NiAuBi₂ [P3̄m1], at the lattice parameters of NiAuSn₂ by HSE06 (remark: doubtful) -> mean Fermi velocity 9.117 10⁵ m/s
NiAu₂AgIn [P3m1] by LDA -> density of states within about 0.2 eV of the Fermi level 0.495 states/eV per atom
Sn₃Cu₂In [P6̄m2] by r2SCAN+SOC -> energy of formation 0.25 eV per atom
MgHf2Rh [P4mm], at 6 GPa by HSE06 -> volume 18.2 Å³ per atom
Ni₂CuAl₃ [Cmmm] by RPA@r2SCAN -> energy of formation -0.50 eV per atom
MgAuAs [P63mc] by AM05 (remark: doubtful: it includes the strain energy of another functional's geometry) -> energy of formation -0.32 eV per atom
Ta₂WSiC₄ [P3m1], -0.8% equibiaxial strain in (0001) by OFR2 -> density of states within about 0.2 eV of the Fermi level 0.485 states/eV per atom, energy relative to the unstrained cell 1.795 meV/atom, mean in-plane stress, positive in tension -2.630 GPa
MgAgNiAl [F-43m] by PBEsol -> energy of formation -0.25 eV per atom